Computed values

| Formula | Space group | System | Method | Result |
|---|---|---|---|---|
| BaNi4Sb2 | R-3m | 121Sb Mössbauer spectrum | DFT (r2SCAN) | isomer shift at Sb nuclei (InSb standard) 1.84 mm/s; quadrupole coupling eQV_zz at the Sb site 4.20 mm/s; antimony electric field gradient (V$_{zz}$) -9.58 ×10²¹ V/m²; (V$_{xx}$ − V$_{yy}$)/V$_{zz}$ at the Sb site 0.00 |
| ScSr$_2$SbO$_6$ | #12 | 121Sb Mössbauer effect | DFT (r2SCAN) | isomer shift at Sb nuclei (InSb standard) 8.66 mm/s; quadrupole coupling eQV_zz at the Sb site -0.25 mm/s; antimony electric field gradient (V$_{zz}$) 0.57 ×10²¹ V/m²; (V$_{xx}$ − V$_{yy}$)/V$_{zz}$ at the Sb site 0.59 |
| CaSr$_3$Sb$_2$S | #71 | 121Sb Mössbauer effect | r2SCAN+rVV10 | isomer shift at Sb nuclei (InSb standard) 1.32 mm/s; quadrupole coupling eQV_zz at the Sb site 4.43 mm/s; antimony electric field gradient (V$_{zz}$) -10.1 ×10²¹ V/m²; (V$_{xx}$ − V$_{yy}$)/V$_{zz}$ at the Sb site 0.90 |
| In$_6$SbO$_{12}$ | #148 | 121Sb Mössbauer effect | DFT (r2SCAN) | isomer shift at Sb nuclei (InSb standard) 8.07 mm/s; quadrupole coupling eQV_zz at the Sb site -1.91 mm/s; antimony electric field gradient (V$_{zz}$) 4.35 ×10²¹ V/m²; (V$_{xx}$ − V$_{yy}$)/V$_{zz}$ at the Sb site 0.00 |
| YNi4Sb2 | P42/mnm | 121Sb Mössbauer spectrum | DFT (r2SCAN) | isomer shift at Sb nuclei (InSb standard) 2.55 mm/s; quadrupole coupling eQV_zz at the Sb site -5.59 mm/s; antimony electric field gradient (V$_{zz}$) 12.7 ×10²¹ V/m²; (V$_{xx}$ − V$_{yy}$)/V$_{zz}$ at the Sb site 0.69 |
| ZrSbP$_3$O$_{12}$ | #161 | 121Sb Mössbauer effect | DFT (r2SCAN) | isomer shift at Sb nuclei (InSb standard) 10.23 mm/s; quadrupole coupling eQV_zz at the Sb site 0.19 mm/s; antimony electric field gradient (V$_{zz}$) -0.44 ×10²¹ V/m²; (V$_{xx}$ − V$_{yy}$)/V$_{zz}$ at the Sb site 0.00 |
| HgCaK$_2$Sb$_2$ | #72 | 121Sb Mössbauer effect | r2SCAN+rVV10 | isomer shift at Sb nuclei (InSb standard) 0.56 mm/s; quadrupole coupling eQV_zz at the Sb site 11.34 mm/s; antimony electric field gradient (V$_{zz}$) -25.9 ×10²¹ V/m²; (V$_{xx}$ − V$_{yy}$)/V$_{zz}$ at the Sb site 0.44 |
| InSr$_2$SbS$_5$ | #36 | 121Sb Mössbauer effect | r2SCAN+rVV10 | isomer shift at Sb nuclei (InSb standard) -7.96 mm/s; quadrupole coupling eQV_zz at the Sb site 6.50 mm/s; antimony electric field gradient (V$_{zz}$) -14.8 ×10²¹ V/m²; (V$_{xx}$ − V$_{yy}$)/V$_{zz}$ at the Sb site 0.05 |
| Sc$_6$SbAs$_2$Se$_3$ | #12 | 121Sb Mössbauer effect | DFT (r2SCAN) | isomer shift at Sb nuclei (InSb standard) 1.50 mm/s; quadrupole coupling eQV_zz at the Sb site 0.42 mm/s; antimony electric field gradient (V$_{zz}$) -0.95 ×10²¹ V/m²; (V$_{xx}$ − V$_{yy}$)/V$_{zz}$ at the Sb site 0.65 |
| SrBa$_3$Sb$_2$O$_9$ | #164 | 121Sb Mössbauer effect | DFT (r2SCAN) | isomer shift at Sb nuclei (InSb standard) 7.52 mm/s; quadrupole coupling eQV_zz at the Sb site -3.69 mm/s; antimony electric field gradient (V$_{zz}$) 8.41 ×10²¹ V/m²; (V$_{xx}$ − V$_{yy}$)/V$_{zz}$ at the Sb site 0.00 |
| Ti$_4$SbAsN$_2$ | #187 | 121Sb Mössbauer effect | DFT (r2SCAN) | isomer shift at Sb nuclei (InSb standard) 0.26 mm/s; quadrupole coupling eQV_zz at the Sb site 8.99 mm/s; antimony electric field gradient (V$_{zz}$) -20.5 ×10²¹ V/m²; (V$_{xx}$ − V$_{yy}$)/V$_{zz}$ at the Sb site 0.00 |
| Y$_5$Sb$_4$S | #87 | 121Sb Mössbauer effect | r2SCAN+rVV10 | isomer shift at Sb nuclei (InSb standard) 1.56 mm/s; quadrupole coupling eQV_zz at the Sb site 0.31 mm/s; antimony electric field gradient (V$_{zz}$) -0.71 ×10²¹ V/m²; (V$_{xx}$ − V$_{yy}$)/V$_{zz}$ at the Sb site 0.09 |
| Mg$_3$Sb | #221 | 121Sb Mössbauer effect | DFT (r2SCAN) | isomer shift at Sb nuclei (InSb standard) -0.05 mm/s; quadrupole coupling eQV_zz at the Sb site 0.00 mm/s |
| CuSbAsO$_6$ | #15 | 121Sb Mössbauer effect | DFT (r2SCAN) | isomer shift at Sb nuclei (InSb standard) 7.83 mm/s; quadrupole coupling eQV_zz at the Sb site -4.19 mm/s; antimony electric field gradient (V$_{zz}$) 9.55 ×10²¹ V/m²; (V$_{xx}$ − V$_{yy}$)/V$_{zz}$ at the Sb site 0.91 |
| AgPd$_9$Sb$_2$ | #123 | 121Sb Mössbauer effect | DFT (r2SCAN) | isomer shift at Sb nuclei (InSb standard) 0.56 mm/s; quadrupole coupling eQV_zz at the Sb site 1.10 mm/s; antimony electric field gradient (V$_{zz}$) -2.50 ×10²¹ V/m²; (V$_{xx}$ − V$_{yy}$)/V$_{zz}$ at the Sb site 0.00 |
| InCoSb | #216 | 121Sb Mössbauer effect | DFT (r2SCAN) | isomer shift at Sb nuclei (InSb standard) 0.84 mm/s; quadrupole coupling eQV_zz at the Sb site 0.26 mm/s; antimony electric field gradient (V$_{zz}$) -0.59 ×10²¹ V/m²; (V$_{xx}$ − V$_{yy}$)/V$_{zz}$ at the Sb site 0.00 |
| marcasite-type NiSb$_2$ | - | 121Sb Mössbauer effect | DFT (r2SCAN) | isomer shift at Sb nuclei (InSb standard) -0.91 mm/s; quadrupole coupling eQV_zz at the Sb site -4.81 mm/s; antimony electric field gradient (V$_{zz}$) 11.0 ×10²¹ V/m²; (V$_{xx}$ − V$_{yy}$)/V$_{zz}$ at the Sb site 0.05 |
| PdMg$_4$Sb | #15 | 121Sb Mössbauer effect | DFT (r2SCAN) | isomer shift at Sb nuclei (InSb standard) -0.07 mm/s; quadrupole coupling eQV_zz at the Sb site -3.65 mm/s; antimony electric field gradient (V$_{zz}$) 8.31 ×10²¹ V/m²; (V$_{xx}$ − V$_{yy}$)/V$_{zz}$ at the Sb site 0.74 |
| Ni$_2$MgSbO$_6$ | #146 | 121Sb Mössbauer effect | DFT (r2SCAN) | isomer shift at Sb nuclei (InSb standard) 7.35 mm/s; quadrupole coupling eQV_zz at the Sb site -0.94 mm/s; antimony electric field gradient (V$_{zz}$) 2.15 ×10²¹ V/m²; (V$_{xx}$ − V$_{yy}$)/V$_{zz}$ at the Sb site 0.00 |
| Pd$_3$Mn$_2$Sb | #164 | 121Sb Mössbauer effect | DFT (r2SCAN) | isomer shift at Sb nuclei (InSb standard) 1.80 mm/s; quadrupole coupling eQV_zz at the Sb site -0.11 mm/s |
| pyrochlore Cd$_2$Sb$_2$O$_7$ | - | 121Sb Mössbauer effect | DFT (r2SCAN) | isomer shift at Sb nuclei (InSb standard) 8.87 mm/s; quadrupole coupling eQV_zz at the Sb site 0.54 mm/s; antimony electric field gradient (V$_{zz}$) -1.23 ×10²¹ V/m²; (V$_{xx}$ − V$_{yy}$)/V$_{zz}$ at the Sb site 0.00 |
| PdYSb | #186 | 121Sb Mössbauer effect | DFT (r2SCAN) | isomer shift at Sb nuclei (InSb standard) 2.02 mm/s; quadrupole coupling eQV_zz at the Sb site -2.91 mm/s; antimony electric field gradient (V$_{zz}$) 6.64 ×10²¹ V/m²; (V$_{xx}$ − V$_{yy}$)/V$_{zz}$ at the Sb site 0.00 |
| Ag$_4$SbTe$_4$ | #12 | 121Sb Mössbauer effect | r2SCAN+rVV10 | isomer shift at Sb nuclei (InSb standard) -5.39 mm/s; quadrupole coupling eQV_zz at the Sb site -1.17 mm/s; antimony electric field gradient (V$_{zz}$) 2.66 ×10²¹ V/m²; (V$_{xx}$ − V$_{yy}$)/V$_{zz}$ at the Sb site 0.73 |
| Sr$_6$Sb$_2$PS | #14 | 121Sb Mössbauer effect | r2SCAN+rVV10 | isomer shift at Sb nuclei (InSb standard) 1.21 mm/s; quadrupole coupling eQV_zz at the Sb site 2.88 mm/s; antimony electric field gradient (V$_{zz}$) -6.56 ×10²¹ V/m²; (V$_{xx}$ − V$_{yy}$)/V$_{zz}$ at the Sb site 0.55 |
| Sn$_4$Sb$_2$AsSe | #42 | 121Sb Mössbauer effect | r2SCAN+rVV10 | isomer shift at Sb nuclei (InSb standard) -1.09 mm/s; quadrupole coupling eQV_zz at the Sb site -1.56 mm/s |
| GaPd$_2$Hf$_2$Sb | #122 | 121Sb Mössbauer effect | DFT (r2SCAN) | isomer shift at Sb nuclei (InSb standard) 2.38 mm/s; quadrupole coupling eQV_zz at the Sb site -0.93 mm/s; antimony electric field gradient (V$_{zz}$) 2.13 ×10²¹ V/m²; (V$_{xx}$ − V$_{yy}$)/V$_{zz}$ at the Sb site 0.00 |
| Sc$_2$Cs$_2$Sb$_2$O$_7$ | #164 | 121Sb Mössbauer effect | DFT (r2SCAN) | isomer shift at Sb nuclei (InSb standard) -1.01 mm/s; quadrupole coupling eQV_zz at the Sb site 14.52 mm/s; antimony electric field gradient (V$_{zz}$) -33.1 ×10²¹ V/m²; (V$_{xx}$ − V$_{yy}$)/V$_{zz}$ at the Sb site 0.00 |
| BiBa$_2$Sb | #38 | 121Sb Mössbauer effect | r2SCAN+rVV10 | isomer shift at Sb nuclei (InSb standard) 0.35 mm/s; quadrupole coupling eQV_zz at the Sb site -19.63 mm/s; antimony electric field gradient (V$_{zz}$) 44.8 ×10²¹ V/m²; (V$_{xx}$ − V$_{yy}$)/V$_{zz}$ at the Sb site 0.02 |
| GaCa$_2$SbO$_6$ | #14 | 121Sb Mössbauer effect | DFT (r2SCAN) | isomer shift at Sb nuclei (InSb standard) 8.33 mm/s; quadrupole coupling eQV_zz at the Sb site 0.54 mm/s; antimony electric field gradient (V$_{zz}$) -1.24 ×10²¹ V/m²; (V$_{xx}$ − V$_{yy}$)/V$_{zz}$ at the Sb site 0.86 |
| CuSbS$_3$ | #148 | 121Sb Mössbauer effect | r2SCAN+rVV10 | isomer shift at Sb nuclei (InSb standard) 1.19 mm/s; quadrupole coupling eQV_zz at the Sb site -0.30 mm/s; antimony electric field gradient (V$_{zz}$) 0.68 ×10²¹ V/m²; (V$_{xx}$ − V$_{yy}$)/V$_{zz}$ at the Sb site 0.00 |
| Pt$_9$Sc$_2$Sb | #123 | 121Sb Mössbauer effect | DFT (r2SCAN) | isomer shift at Sb nuclei (InSb standard) 0.49 mm/s; quadrupole coupling eQV_zz at the Sb site -1.65 mm/s; antimony electric field gradient (V$_{zz}$) 3.77 ×10²¹ V/m²; (V$_{xx}$ − V$_{yy}$)/V$_{zz}$ at the Sb site 0.00 |
| CuRbSbCl$_5$ | #15 | 121Sb Mössbauer effect | r2SCAN+rVV10 | isomer shift at Sb nuclei (InSb standard) -10.34 mm/s; quadrupole coupling eQV_zz at the Sb site -3.32 mm/s; antimony electric field gradient (V$_{zz}$) 7.58 ×10²¹ V/m²; (V$_{xx}$ − V$_{yy}$)/V$_{zz}$ at the Sb site 0.24 |